Calculated properties

## YZrZn2 in Fm-3m
DFT (r2SCAN) results
cell length a: 6.879 angstrom

## Al2CoMn in Fm-3m
DFT (r2SCAN) results
cell length a: 5.891 angstrom

## Fr2NaAlCl6 in Fm-3m
DFT (r2SCAN) results
cell length a: 10.40 angstrom

## HfWRuC in P-6m2, Re substituting for W, 1 in 8
DFT (r2SCAN) results
cell length a: 3.052 angstrom
lattice parameter c: 13.64 angstrom
average of the 3 shortest interatomic distances from the doping site: 2.093 angstrom
change in average atomic volume: -0.248 %

## NbWMoCu in F-43m, Pd substituting for Cu, 1 in 8
DFT (r2SCAN) results
cell length a: 6.294 angstrom
average of the 8 shortest interatomic distances from the doping site: 2.750 angstrom
change in average atomic volume: 0.448 %

## In3Sc2Te6Y in C2/m, Sb replacing Te (site 1 of 2), 1 of 18 replaced
DFT (r2SCAN) results
cell length a: 7.455 angstrom
unit cell dimension b: 12.89 angstrom
lattice parameter c: 8.263 angstrom
average of the 6 shortest interatomic distances from the doping site: 3.064 angstrom
change in average atomic volume: -0.821 %

## Na3LaCl6 in R-3
DFT (r2SCAN) results
cell length a: 7.005 angstrom
lattice parameter c: 19.98 angstrom

## Hf6NO in R-3
DFT (r2SCAN) results
cell length a: 5.560 angstrom
lattice parameter c: 15.46 angstrom

## BaIn2As2 in P2/m, C substituting for As (site 2 of 4), 1 in 16
DFT (r2SCAN) results
cell length a: 10.26 angstrom
unit cell dimension b: 4.309 angstrom
lattice parameter c: 13.37 angstrom
average of the 3 shortest interatomic distances from the doping site: 2.324 angstrom
change in average atomic volume: -2.180 %

## Cs2PtCl4 in P4/mmm, Ga substituting for Pt, 1 in 4
hybrid DFT (HSE06) results
cell length a: 7.648 angstrom
lattice parameter c: 4.683 angstrom
average of the 4 shortest interatomic distances from the doping site: 2.484 angstrom
change in average atomic volume: 1.493 %

## CaMnSe3Sr in Cmcm, P replacing Se (6-fold site), 1 of 18 replaced
DFT (r2SCAN) results
remark: not the ground state
cell length a: 4.187 angstrom
unit cell dimension b: 13.75 angstrom
lattice parameter c: 11.12 angstrom
average of the 2 shortest interatomic distances from the doping site: 2.379 angstrom
change in average atomic volume: -0.725 %

## copper aluminate in I41/amd, Sn replacing Cu, 1 of 4 replaced
DFT (PBEsol) results
cell length a: 5.776 angstrom
lattice parameter c: 8.159 angstrom
average of the 4 shortest interatomic distances from the doping site: 1.970 angstrom
change in average atomic volume: 3.232 %

## FeSiTi in P-62m, Ge replacing Si (next to 3 Fe and 6 Ti), 1 of 9 replaced
DFT (PBEsol) results
cell length a: 6.351 angstrom
lattice parameter c: 3.269 angstrom
average of the 9 shortest interatomic distances from the doping site: 2.516 angstrom
change in average atomic volume: 0.558 %

## MoO4Sn in I41md, Ta replacing Mo, 1 of 4 replaced
DFT (r2SCAN) results
remark: not the ground state
cell length a: 6.674 angstrom
lattice parameter c: 6.401 angstrom
average of the 6 shortest interatomic distances from the doping site: 1.997 angstrom
change in average atomic volume: 0.906 %

## AsCuPd5 in P4/mmm
DFT (r2SCAN) results
cell length a: 3.954 angstrom
lattice parameter c: 6.804 angstrom

## Y7Au2Te2 in Imm2, Se substituting for Te (8-fold site), 1 in 6
DFT (r2SCAN) results
cell length a: 4.051 angstrom
unit cell dimension b: 15.55 angstrom
lattice parameter c: 9.747 angstrom
average of the 8 shortest interatomic distances from the doping site: 3.124 angstrom
change in average atomic volume: -1.053 %

## layered lithium niobite, Na replacing Nb, 1 of 8 replaced
DFT (r2SCAN) results
cell length a: 2.929 angstrom
lattice parameter c: 10.33 angstrom
average of the 6 shortest interatomic distances from the doping site: 2.207 angstrom
change in average atomic volume: 0.824 %

## Ca2O7Ru2 in I41/amd, F replacing O (next to 2 Ru), 1 of 28 replaced
DFT (r2SCAN) results
cell length a: 7.207 angstrom
lattice parameter c: 10.16 angstrom
average of the 2 shortest interatomic distances from the doping site: 2.110 angstrom
change in average atomic volume: 0.505 %

## D019 SnTi3, Pt replacing Sn, x_Pt = 8.33%
DFT (r2SCAN) results
cell length a: 5.862 angstrom
lattice parameter c: 4.755 angstrom
average of the 12 shortest interatomic distances from the doping site: 2.883 angstrom
change in average atomic volume: -0.782 %

## In6AlP7 in R3m, Pb substituting for In (site 2 of 6), 1 in 18
DFT (r2SCAN) results
cell length a: 4.144 angstrom
lattice parameter c: 71.35 angstrom
average of the 4 shortest interatomic distances from the doping site: 2.701 angstrom
change in average atomic volume: 1.162 %

## AsBa2SbZn in P21/m
DFT (r2SCAN) results
cell length a: 7.891 angstrom
unit cell dimension b: 4.635 angstrom
lattice parameter c: 10.09 angstrom
angle β between the conventional lattice vectors a and c: 106.7 deg

## Co6Ge4Ni in P3m1
DFT (PBEsol) results
cell length a: 3.917 angstrom
lattice parameter c: 9.790 angstrom

## bcc chromium metal, substitutional Be impurity, 1 of 32 replaced
DFT (r2SCAN) results
cell length a: 2.823 angstrom
change in average atomic volume: -0.689 %

## alpha-zinc orthovanadate, Co replacing vanadium, 1 of 4 replaced
DFT (r2SCAN) results
cell length a: 6.068 angstrom
unit cell dimension b: 11.53 angstrom
lattice parameter c: 8.186 angstrom
average of the 4 shortest interatomic distances from the doping site: 1.755 angstrom
change in average atomic volume: -0.543 %